Calculated properties

Formula & Space group & Case & Method & Remark & Result \\
\hline
Ga₂AlNAs₂ & P3m1, no. 156 & on the lattice of Ga2AlNP2 & PBEsol & - & electronic DOS in a window of about ±0.4 eV centered on the Fermi energy 0.089 states/eV per atom \\
Fe₂Ni & P3̄m1, no. 164 & - & HSE06 & - & magnetization M 2.44 μ_B/atom \\
BeSnGe₂As₄ & I4̄2m, no. 121 & - & optPBE-vdW & - & electronic DOS in a window of about ±0.2 eV centered on the Fermi energy 0.535 states/eV per atom \\
ScInAl2O6 & P-3m1 & - & GW (G₀W₀@PBE) & - & theoretical smallest direct gap 4.947 eV \\
KTlCdZrS₄ & I222, no. 23 & - & r2SCAN & - & effective mass of electrons 0.85 m₀ \\
AuGaS₂ & P4₂/m, no. 84 & - & PBEsol & - & formation energy from the elements -0.41 eV/atom \\
SrTl₂P₂ & P6₃/mmc, no. 194 & - & PET-OMAD-S+D3(BJ) (machine-learned potential) & - & mean atomic volume 26.0 A^3/atom \\
TaTi₂SiC₄ & P3m1, no. 156 & - & PET-OMat-S (machine-learned potential) & without LO-TO splitting & highest optical phonon frequency at Γ 765 1/cm \\
Pb₄CdSe₂Te₃ & I4mm, no. 107 & - & r2SCAN+rVV10 & - & effective mass of electrons 0.16 m₀ \\
TiSi₃C₄ & Amm2, no. 38 & - & r2SCAN & - & mean atomic volume 11.0 A^3/atom \\
Hf3CdC2 & P63/mmc & - & PET-MAD-S 1.6 (machine-learned potential) & - & frequency of the lowest Γ-point optical mode (negative values denote imaginary frequencies) 24.87 1/cm \\
Ti₃Mo₅ & P4/mmm, no. 123 & +2.4% biaxial strain in the (110) plane, other dimensions held & r2SCAN+SOC & - & electronic DOS in a window of about ±0.2 eV centered on the Fermi energy 1.138 states/eV per atom; E_strain 22.34 meV per atom; average in-plane normal stress (+ tensile, − compressive) 8.755 GPa \\
ScRh₂Ga₄ & R3̄m, no. 166 & - & MACE-MPA-0 (machine-learned potential) & - & mean atomic volume 16.5 A^3/atom \\
Y₂N₃ & P3̄m1, no. 164 & - & r2SCAN & - & frequency of the lowest Γ-point optical mode (negative values denote imaginary frequencies) 92.30 1/cm \\
ZrCu₄Cd & F4̄3m, no. 216 & - & HSE12 & - & frequency of the lowest Γ-point optical mode (negative values denote imaginary frequencies) 110.5 1/cm \\
InNi5 & P-62m & - & SevenNet-0 (machine-learned potential) & - & arithmetic mean of the Voigt and Reuss shear moduli 50.53 GPa; E_Hill 136.4 GPa; elastic stiffness c11 193.5 GPa; elastic stiffness c12 111.6 GPa; elastic stiffness c13 123.7 GPa; elastic stiffness c33 287.2 GPa \\
Ga₄NAs₂Sb & R3m, no. 160 & - & r2SCAN & - & mean atomic volume 21.3 A^3/atom \\
KBaP & F4̄3m, no. 216 & - & rSCAN & - & theoretical smallest direct gap 1.529 eV \\
Mg₄Pd₃Zn & R3̄m, no. 166 & - & HSE06 & - & theoretical VBM–CBM gap 0.00 eV \\
Cu₆SiO₈ & F4̄3m, no. 216 & - & r2SCAN & - & largest local spin magnetic moment μ_spin 0.569 μB \\
MgZnLa₂In₂ & Immm, no. 71 & - & HSE06 & - & theoretical VBM–CBM gap 0.00 eV \\
Zr₂V₂B₃ & C2/m, no. 12 & +1% biaxial strain in the (010) plane & MACE-MPA-0 (machine-learned potential) & - & E_strain 2.192 meV per atom; average in-plane normal stress (+ tensile, − compressive) 2.509 GPa \\
Cr₂PtPdNi₂ & P4/mmm, no. 123 & - & v2-sregTM & not the ground state; doubtful & electronic DOS in a window of about ±0.2 eV centered on the Fermi energy 1.050 states/eV per atom \\
Ba2ZrTiN4 & P4mm & - & HSE06 & doubtful & directionally averaged hole effective mass (harmonic mean) 0.561 m₀ \\